| Compound | Space group | Theory | Result |
|---|---|---|---|
| O₆SnSr₂Ti | C2/m | HSE06 | calculated smallest valence-to-conduction band gap at the same k-point 4.767 eV |
| CuMgScSn | F4̄3m | HSE06 | polycrystalline longitudinal sound velocity 4.539 km s⁻¹; aggregate shear-wave velocity VS 2.379 km s⁻¹; elastic Debye temperature θD 294.9 K |